Calculated properties

At the r2SCAN level, FeMnSi<sub>2</sub>Y<sub>2</sub> in P-4m2 shows a mean Bader basin volume (Y) of 16.8 Å³, a mean Bader basin volume (Mn) of 13.4 Å³, a mean Bader basin volume (Fe) of 14.3 Å³ and a mean Bader basin volume (Si) of 25.4 Å³.
According to r²SCAN+rVV10, Br<sub>6</sub>CdHf in P-31c has a nearest neighbours (Hf–Br) of 2.62 Å and a nearest neighbours (Cd–Br) of 2.77 Å.
At the r2SCAN level, IrRhW in P2<sub>1</sub>/m shows a mean Bader basin volume (W) of 13.2 Å³, a mean Bader basin volume (Rh) of 14.1 Å³ and a mean Bader basin volume (Ir) of 16.1 Å³.
At the r2SCAN level, CaScAu2Si2 in P-6m2 shows an elastic constant (C11) of 208 GPa, an elastic constant (C12) of 78.4 GPa, an elastic constant (C13) of 51.6 GPa, an elastic constant (C33) of 93.6 GPa and an elastic constant (C44) of 53.4 GPa.
According to r2SCAN, AgF<sub>6</sub>HfK in P312 has a mean Bader basin volume (K) of 20.8 Å³, a mean Bader basin volume (Ag) of 21.5 Å³, a mean Bader basin volume (Hf) of 9.7 Å³ and a mean Bader basin volume (F) of 17.5 Å³.
According to r2SCAN, Ni<sub>3</sub>Si<sub>2</sub>Y in P6/mmm has a nearest neighbours (Ni–Si) of 2.33 Å and a nearest neighbours (Y–Si) of 2.97 Å.
At the r2SCAN level, AuNSc<sub>3</sub> in R-3c shows a reflectance (450 nm) of 40 %, a reflectance (550 nm) of 37 %, a reflectance (633 nm) of 36 % and a reflectance (650 nm) of 36 %.
According to r2SCAN, Ba5I2O12 in Pnma has a hole mass (along b) of 1.7 m_e.